Simulation summary

Crystal; System; Functional; Remark; Electron affinity [eV]
PtSe₄Sn; atomically thin sheet, under an in-plane biaxial strain of +1.5%; DFT-PBEsol; -; 4.7
WSeS; sheet; r2SCAN+rVV10; doubtful; 3.5
BiSb₃Se₆; atomically thin sheet; DFT-PBE; -; 5.0
GeSSe; atomically thin sheet; DFT-HSE06; doubtful; 5.8
ordered Zn₀.₅Hg₀.₅Br₂; atomically thin sheet; DFT-PBE; -; 4.8
ordered Ge₀.₅Sn₀.₅Se₂; atomically thin sheet, using the HfSnSe₄ cell parameters; DFT-PBEsol; -; 5.7
BiSbSnTe₄; atomically thin sheet; DFT-r2SCAN; doubtful; 4.3
SnGeBi4Te8; sheet; WC; -; 4.3
Hf₂Se₆Ti; atomically thin sheet, uniaxial ε = +1% along the shortest lattice translation; DFT-PBEsol; -; 5.3
S₈Sn₃Zr; atomically thin sheet, in-plane uniaxial ε = -1.5%, ⊥ shortest lattice translation; DFT (LDA); -; 6.1
MoSe2; sheet, on the lattice of MoS2; DFT-PBEsol; -; 3.8
MoS2; sheet; DFT-HSE06; -; 4.0
ZrSnN2Cl2; sheet, -1% biaxial strain in its plane; HSE06@PBE; -; 5.1
BiSbSe₃; atomically thin sheet, under an in-plane biaxial strain of +1.2%; WC; -; 5.2
Br₄Cr₄OS₃; atomically thin sheet, under an in-plane biaxial strain of +1%; HSE03; doubtful: the step to a band edge, which was taken from another method's bands, may not hold here; 5.2
BaSiCS; sheet, on the lattice of PbSiCS; rev-vdW-DF2; doubtful; 5.0